Computed values

formula; space group; system; theory; remark; result
HCOOH adsorbed on Ru(10-15) precovered with 5.9 C2H5 per nm²; -; 1.35 nm² cell; RPBE//rev-vdW-DF2; "the same calculation in rev-vdW-DF2 missed its lab check on clean surfaces; the layer rearranges into a higher form than its reference, and a lower one may exist; an adsorbed state may be short-lived; the layer has a lower arrangement that the search missed; the search may have missed a lower arrangement of the layer"; change in adsorption energy from the clean surface (positive if weaker) 1.40 eV
α-quartz germanium(IV) oxide; P3121, no. 152; substitutional Mg impurity at the Ge site, charge +1, spin 3/2, about C2 symmetry, nucleus: Ge with 4 O at 1.73 to 1.75 Å, 4.03 Å from the atom with the most spin, mean of 2 alike; HSE06; "a lower, rearranged state exists; the ground state is unsure"; "quadrupole coupling eQVzz/h of ⁷³Ge 10.5 MHz; field-gradient asymmetry η 0.65; net spin on the atom (in its Voronoi cell) -0.006 electrons; net s spin on the atom (in its PAW sphere) -0.004 electrons; net p spin on the atom (in its PAW sphere) -0.009 electrons; net d spin on the atom (in its PAW sphere) 0.004 electrons"